Computed values

Task: estimate the HSE06 result for Cd4Te6O13Cl6 in P-1.
Answer: calculated Eg^dir 4.73 eV